DFT results

formula	symmetry	system	theory	volume [Å³/atom]
AuAg2	C2/m, #12	-0.75% equibiaxial strain in (001)	CHGNet 0.3.0 (machine-learned potential)	17.9
Zn2Pb2Bi3As	C2, #5	-	SG4	32.5